Computed values

formula, symmetry, system, functional, cell length a [Å], lattice parameter c [Å], theoretical density [g/cm3], mean distance to the closest neighbouring atom [Å], shortest Bi–neighbor distance in the first coordination shell [Å], distance from Bi to its farthest first-shell neighbor [Å]
SrMg2Bi2, P-3m1, -2.4% uniaxial strain along [11-20], GGA-PBEsol, 4.789, 7.937, 5.932, 3.002, 2.907, 2.966